{"formula": "SrNiTeO6", "sg": "P312, No. 149", "case": "(11-20)-oriented surface, film thickness 10.0 Å", "xc": "DFT (PBEsol)", "remark": "doubtful: the gap is so narrow that the bands may be crossed or inverted", "calculated band gap [eV]": 0.08}